First-principles data

CsKPtCl3Br3 [R3m] by PET-MAD-S 1.6 (machine-learned potential) => elastic constant C$_{44}$ 4.93 GPa
Zn$_{2}$SSe [P3m1], under biaxial strain of +2.25% in the (0001) plane by PBEsol+D3 => electron band mass 0.14 mₑ
CdBi$_{2}$Te$_{4}$, two-dimensional crystal by HSE06 => ionization energy 5.61 eV
GaScN$_{2}$ [P-3m1] by optB86b-vdW (remark: doubtful: it includes the strain energy of another functional's geometry) => relative energy E$_{rel}$ (reference: P3m1 ordering) -2.918 meV per atom
Bi4O3S3 [C2] by PBE+D3(BJ) => electron band mass 0.27 mₑ
MnFe$_{4}$Co$_{3}$ [Cmm2], under biaxial strain of +1.5% in the (001) plane by WC => magnetic moment 2.11 μB per atom
Sb$_{2}$AlP$_{3}$ [P3m1] by PET-OMat-S (machine-learned potential) (remark: without LO-TO splitting) => maximum zone-center phonon frequency (no LO-TO splitting) 483 cm⁻¹
Si$_{2}$GeSn [P3m1], under biaxial strain of -4.5% in the (0001) plane by PET-OMat-S (machine-learned potential) => energy difference ΔE with respect to the unstrained lattice 9.548 meV per atom, average in-plane stress (tensile positive) -2.376 GPa
TiNiSi$_{2}$ [Pmn2$_{1}$] by PBE => mean density of states in a window of roughly ±0.2 eV centred on E$_{F}$ 0.356 states/eV per atom
CdZnSnO$_{4}$ [Pmma], uniaxial [001] strain of +3%, laterally clamped by PBEsol (remark: doubtful: the gap is so narrow that the bands may be inverted) => directionally averaged hole effective mass (harmonic mean) 2.886 mₑ
RuCo$_{3}$Si$_{8}$ [R-3m], under biaxial strain of -1.2% in the (0001) plane by r2SCAN => volume 12.9 Å³/atom
Ag$_{2}$Cu$_{3}$NiIn$_{2}$ [R3m], external pressure of 3 GPa by vdW-DF-cx => mean density of states in a window of roughly ±0.2 eV centred on E$_{F}$ 0.331 states/eV per atom
AgInSSe [Cc] by PET-OMat-S (machine-learned potential) => polycrystalline shear modulus in the Voigt-Reuss-Hill approximation 15.23 GPa, E$_{Hill}$ 41.25 GPa, polycrystalline Poisson's ratio ν (Hill average) 0.354, longitudinal wave speed c$_{L}$ in a polycrystal 3.621 km/s, aggregate shear-wave velocity V$_{S}$ 1.723 km/s, Debye temperature (elastic) 192.3 K
AuBiF4 [Cmmm] by PBE => calculated min. direct gap 0.467 eV
GaAlSb$_{2}$ [R3m], under biaxial strain of +1% in the (0001) plane by PBE => lowest ω$_{opt}$(Γ) (< 0 if imaginary) 45.79 cm⁻¹
NaLaSn$_{2}$O$_{6}$ [Fm-3m], external pressure of 5 GPa by mBJ (remark: doubtful) => directionally averaged hole effective mass (harmonic mean) 1.415 mₑ
MnP-type FeAs [Pnma], at 20 GPa by PBE => distance from Fe to its farthest first-shell neighbor 2.407 angstrom, change in cell volume -10.02 %
InSe, two-dimensional crystal, under an in-plane biaxial strain of +3% by PBE => energy difference ΔE with respect to the unstrained lattice 11.77 meV per atom, average in-plane stress σ$_{2D}$ (+ tensile, − compressive) 1.658 N/m
A-site-ordered perovskite CaCu$_{3}$Ti$_{4}$O$_{12}$, under biaxial strain of -0.75% in the (111) plane by PBEsol => mean density of states in a window of roughly ±0.4 eV centred on E$_{F}$ 0.167 states/eV per atom, degree of spin polarisation around E$_{F}$ 2.70 %, maximum local spin moment 0.535 μ_B, energy difference ΔE with respect to the unstrained lattice 1.479 meV per atom, average in-plane stress (tensile positive) -2.841 GPa; vs expt.: unstrained CaCu3Ti4O12 (perovskite-like, Im-3): ordered moment 1 μB (powder, for Cu, neutron diffraction)
SnSi$_{3}$O$_{8}$ [Immm], under biaxial strain of -2% in the (001) plane by PBE => directionally averaged hole effective mass (harmonic mean) 1.408 mₑ, energy difference ΔE with respect to the unstrained lattice 18.07 meV per atom, average in-plane stress (tensile positive) -15.93 GPa
Ta$_{2}$NbVO$_{10}$ [Pm], +1.5% [001] uniaxial strain by PBEsol => calculated band-gap energy 1.50 eV
Hf$_{2}$CN [P4/mmm] by PBE (remark: doubtful: it includes the strain energy of another functional's geometry) => ΔE$_{f}$ -1.39 eV atom⁻¹
Pd3Fe [Pm-3m], on the lattice of Ni3Fe by PBE => magnetic moment 0.94 μB per atom; vs expt.: unstrained Pd3Fe (phase not stated): saturation moment per atom 1.09 μB (atomically ordered, extrapolated to 0 K and infinite field, magnetic induction)
CuPt-ordered Ga$_{2}$PAs [R3m] by HSE06@PBE => calculated band-gap energy 1.46 eV; vs expt.: GaP0.5As0.5 (alloy, F-43m): band gap 2.05 eV
Ga2Al2SbPAs2 [Ama2] by r2SCAN => electron band mass 0.16 mₑ
Rb$_{2}$Ge$_{2}$Br$_{3}$I$_{3}$ [Pmmm], external pressure of 1.5 GPa by PET-OMat-S (machine-learned potential) => volume 36.3 Å³/atom
LiMg$_{7}$ [P-6m2], under biaxial strain of +1% in the (0001) plane by AM05 => mean density of states in a window of roughly ±0.2 eV centred on E$_{F}$ 0.384 states/eV per atom, energy difference ΔE with respect to the unstrained lattice 1.132 meV per atom, average in-plane stress (tensile positive) 0.840 GPa
Ba2SnTiO6 [P4mm], started as Pm by PBEsol => ΔE$_{f}$ -2.75 eV atom⁻¹
HfZr$_{4}$N$_{5}$ [R-3m], -1.5% [0001] uniaxial strain by PBE (remark: doubtful) => energy difference ΔE with respect to the unstrained lattice 2.544 meV per atom
GeSiO$_{4}$ [Cmmm], +1.5% [100] uniaxial strain by HSE06 => calculated band-gap energy 4.29 eV
Zr$_{2}$SiN$_{4}$ [Pm] by PBE => electron band mass 0.93 mₑ
Fe6GaIn [P4/mmm], at 10 GPa by MACE-MPA-0 (machine-learned potential) => volume 12.4 Å³/atom